Computed values

## CdSnAsSb [R3m], Li substituting for Cd, 1 in 7
DFT-PBEsol results
DOS near EF (about ±0.4 eV): 0.215 states/eV per atom